DFT results

| compound | symmetry | case | functional | remark | result |
|---|---|---|---|---|---|
| CaGaSn | P6<sub>3</sub>/mmc, No. 194 | at 3 GPa | DFT-HSE06 | - | density of states within about 0.4 eV of the Fermi level 0.111 states/eV per atom |
| C6H6INO | P21 | at 1 GPa | r2SCAN+D3(BJ) | - | volume 10.6 Å³/atom |
| NaMg<sub>2</sub>AlSeS<sub>3</sub> | Cm, No. 8 | +2% biaxial strain in the (010) plane, other dimensions held | HSE06+BSE | - | refractive index at 589 nm with excitons 2.309 |
| TiMnSb | P4/nmm, No. 129 | - | r2SCAN+rVV10 | doubtful: it includes the strain energy of another functional's geometry | formation energy -0.25 eV/atom |
| Ag<sub>2</sub>CdSiS<sub>4</sub> | I-42m, No. 121 | - | DFT-PBEsol | - | formation energy -0.46 eV/atom |
| Hg2Zn2SeTe3 | P3m1 | - | TASK | - | calculated band gap 0.41 eV |
| YNbSe<sub>4</sub> | I4<sub>1</sub>/a, No. 88 | - | HSE12s | - | calculated band gap 1.11 eV |
| fergusonite yttrium orthoniobate | C2/c, No. 15 | +1.12% shear strain between [100] and [010] | DFT (LDA) | - | hole mass (harmonic mean over directions) 1.706 m_e |
| CrMn<sub>3</sub>Ni<sub>2</sub> | Amm2, No. 38 | at 12 GPa | DFT-r2SCAN | - | density of states within about 0.2 eV of the Fermi level 1.188 states/eV per atom |
| Ag<sub>2</sub>ZnAsSeS<sub>3</sub> | Cc, No. 9 | - | PET-OMAD-S (machine-learned potential) | - | formation energy -0.18 eV/atom |
| Ti<sub>2</sub>V<sub>3</sub>Fe | R-3m, No. 166 | - | DFT-PBEsol | without LO-TO splitting | highest zone-center phonon frequency 403 cm-1 |
| HfZrMn<sub>4</sub> | F-43m, No. 216 | spins parallel | v2-sregTM | - | density of states within about 0.2 eV of the Fermi level 0.837 states/eV per atom; spin polarisation near the Fermi level 35.08 %; largest spin moment on one atom 0.919 μB |
| Pt7Al | Fm-3m | +1% uniaxial strain along [111] | DFT-r2SCAN | - | volume 15.1 Å³/atom |
| K2SnF6 | P-3m1 | - | DFT-PBEsol | - | volume 15.4 Å³/atom |
| Al<sub>3</sub>S<sub>4</sub> | C2/m, No. 12 | - | MS0 | - | formation energy -0.98 eV/atom |
| Sc<sub>3</sub>CoPt<sub>2</sub> | P4/mmm, No. 123 | -0.75% biaxial strain in the (001) plane | CHGNet 0.3.0 (machine-learned potential) | - | energy relative to the unstrained cell 0.032 meV/atom; mean in-plane stress, positive in tension 0.022 GPa |
| HfCuSi<sub>2</sub> | P4/nmm, No. 129 | - | DFT-HSE06 | - | elastic constant C44 121.0 GPa; Poisson's ratio (Hill average) 0.237; longitudinal speed of sound in a polycrystal 5.654 km/s; transverse speed of sound in a polycrystal 3.320 km/s; elastic Debye temperature 442.7 K |
| InAlPSb | P3m1, No. 156 | - | DFT-PBEsol | - | lowest optical phonon at the zone centre (negative if imaginary) 46.59 cm⁻¹ |
| VTe2 | P63mc | at 1 GPa | rev-vdW-DF2 | - | calculated band gap 0.00 eV |
| TiNb<sub>5</sub>Ge<sub>3</sub> | R3, No. 146 | - | DFT-PBEsol | - | density of states within about 0.2 eV of the Fermi level 0.541 states/eV per atom |
| U<sub>2</sub>NiZnSn<sub>2</sub> | P-6m2, No. 187 | +2% biaxial strain in the (0001) plane | DFT-PBEsol | - | density of states within about 0.2 eV of the Fermi level 1.315 states/eV per atom; spin polarisation near the Fermi level 28.09 %; energy relative to the unstrained cell 6.238 meV/atom; mean in-plane stress, positive in tension 3.113 GPa |
| Cs<sub>2</sub>TiF<sub>2</sub>I<sub>4</sub> | C2/m, No. 12 | - | DFT-PBEsol | - | formation energy -1.98 eV/atom |
| CrMn<sub>2</sub>Cl<sub>6</sub> | C2/m, No. 12 | - | OFR2 | - | calculated band gap 0.45 eV |
| Ag<sub>5</sub>Al<sub>2</sub> | I4/mmm, No. 139 | at 7.5 GPa | DFT-HSE06 | - | calculated band gap 0.00 eV |